Formula & Symmetry & Functional & ⟨d⟩ from the K site to its 6 NNs [Å] \\
\hline
K₂NiPbO₄ & P2/m, #10 & r2SCAN meta-GGA & 2.685 \\
KLu₂NbO₆ & P2₁/c, #14 & DFT (PBEsol) & 2.668 \\